HSE06+D3 gives the cadmium zinc sulfide CdZnS2 (R3m) a calculated VBM–CBM gap of 2.52 eV.
HSE06 predicts that rock-salt MgS (Fm-3m) has a calculated minimum direct band gap of 4.86 eV, a ρ of 2.67 g/cm³ and a signed distance to the hull of all other phases (positive above) of -801 meV per atom. When it is measured, the density is 2.68 g/cm³ (pycnometry).
AMSET without the carriers' screening of phonons (r2SCAN's bands fitted to HSE06's, with spin-orbit coupling) predicts that Sn5TeS4 (Cc) (temperature: 600, bands: hse06, carriers: holes, doping: 19) has a μp at 600 K from AMSET of 8 cm²/Vs, a hole drift mobility along the second-best axis at T = 600 K from AMSET of 7 cm²/Vs, a fraction of hole scattering due to polar phonons in the pure crystal at 600 K of 83 %, a polar optical phonon scattering rate of holes in the pure crystal at 600 K of 174.1 per ps, an AMSET carrier mobility at a p-type doping level of 10¹⁹ cm⁻³ and T = 600 K of 7 cm²/Vs and an AMSET electrical conductivity at 600 K for a hole concentration of 10¹⁹ cm⁻³ of 12 S/cm.
strained cells' levels (r2SCAN, without spin-orbit coupling) gives NiGeS (P2_13) (temperature: 600, bands: hse06, carriers: holes, doping: 19) a valence-band deformation potential of 1.9 eV.